Simulation summary

The neutral point defect Sn_Au in Sn3Au (space group C2) (periodic cell with 32 atoms) was studied in DFT (PBEsol), where its avg. 1NN radial relaxation around the defect (+ outward, − inward) equals 0.164 angstrom and its maximum displacement of a host atom from its unrelaxed position equals 0.259 angstrom. Within DFT (r2SCAN), mercury polonide (space group Fm-3m) is found to have a density of states within about 0.4 eV of the Fermi energy of 0.552 states/eV per atom. Within r²SCAN0, Cd6S4SeTe (space group P1) is found to have a calculated largest spacing between adjacent energy levels near the Fermi level of 2.072 eV and a calculated gap between the highest occupied and lowest unoccupied levels of 2.072 eV. Within DFT (r2SCAN), niobium(IV) oxide(001) surface (space group P2_1/c) (thickness t = 5.1 Å) is found to have a nearest-neighbor distance averaged over all atoms of 1.909 angstrom, a distance between the top and bottom atomic planes of the slab of 4.383 angstrom and a separation of the closest pair of atoms of 1.836 angstrom. The neutral point defect V_S in La8AsSe4S3 (space group R-3m) (32-atom cell, μ_i = μ_i(pure element)) was studied in hybrid DFT (HSE06) (remark: doubtful: it includes the strain energy of another functional's geometry), where its E_form equals 5.09 eV. SnPb3Se4(100) surface (space group I4/mmm) (thickness t = 12.1 Å) was studied in hybrid DFT (HSE06) (remark: doubtful: it includes the strain energy of another functional's geometry), where its E_surf equals 0.12 J/m^2. Ge5Si(010) surface (space group P2_1/m) (8.0-Å-thick slab passivated with hydrogen) was studied in SCAN, where its calculated band gap equals 1.36 eV. The neutral point defect V_Mn in BiPd5Mn (space group P4/mmm) (28-atom cell, μ_i = μ_i(pure element)) was studied in DFT (PBEsol), where its E_form equals 2.29 eV.